{"compound": "Ruddlesden-Popper Sr5Ti4O13 with 1 La_Sr + 1 Al_Ti in a supercell of 2 formula units", "system": "lowest-energy configuration located, stress-free cell, space-group symmetry C2, ideal RP axes chosen with a ≤ b", "method": "r2SCAN+rVV10", "remark": "not checked against measurements", "cell parameter a [angstrom]": 3.874, "cell length b [angstrom]": 3.875, "lattice parameter c [angstrom]": 35.852, "formula unit volume V_fu [Å³]": 269.08, "mean bridging-anion bond angle between neighbouring octahedra [deg]": 175.3}
{"compound": "Ca/Si co-substituted GaN in the layered hexagonal phase, kept flat, with cation-site fractions of 8.33% and 8.33%, respectively", "system": "epitaxially strained to the (0001) plane of the wurtzite phase at -2% biaxial strain, single Ga40Ca4Si4N48 SQS", "method": "r2SCAN+rVV10", "remark": "not checked against measurements", "unit-cell parameter a [angstrom]": 3.137, "lattice constant c [angstrom]": 5.511}
{"compound": "Sc-doped rutile TiO2 with 2 Sc replacing Ti and 1 O vacancy per 24 formula units", "system": "lowest-energy config. found, stress = 0, SG P1, ideal rutile axes, a ≤ b", "method": "DFT-LDA", "remark": "not checked against measurements", "cell parameter a [angstrom]": 4.564, "cell length b [angstrom]": 4.565, "lattice parameter c [angstrom]": 2.952, "formula unit volume V_fu [Å³]": 30.74, "largest departure of a unit-cell angle from 90° [deg]": 1.0}